Simulation summary

formula & symmetry & system & method & remark & surface energy σ [J/m^2] \\
\hline
trigonal ZnCd$_{2}$Te$_{3}$ & P3m1, No. 156 & (11-20) surface, 9.2 Å thick & PET-MAD-S 1.6+D3(BJ) (machine-learned potential) & - & 0.4 \\
rhombohedral AlBN$_{2}$ & R3m, No. 160 & (11-20) surface, 4.3 Å thick & PBE & - & 1.6 \\
Ni2SiGe & Pmc21 & (010) surface, 5.8 Å film & MACE-MPA-0 (machine-learned potential) & - & 1.8 \\
orthorhombic TiZrSi$_{4}$ & F222, No. 22 & (110) surface, 6.4 Å thick & PBEsol & doubtful: it includes the strain energy of another functional's geometry & 2.2 \\